Simulation summary

Compound  Symmetry  Method  Result
MgLiAgTiSe4  I-4  PET-MAD-S 1.6 (machine-learned potential)  C44 14.28 GPa; maximum phonon frequency at Γ (simulation cell) 325.6 cm^-1; MgAg2TiSe4–MgLi2TiSe4 mixing energy (I-4 endmembers as reference) -1.359 meV per atom; ν_H 0.377; isotropic aggregate V_P 3.613 km s⁻¹; v_t (polycrystal) 1.605 km s⁻¹
SnTa4C2P  P-6m2, No. 187  MACE-MPA-0 (machine-learned potential)  C44 116.8 GPa; ν_H 0.282; isotropic aggregate V_P 5.372 km s⁻¹; v_t (polycrystal) 2.960 km s⁻¹; Debye temperature from elastic constants 402.4 K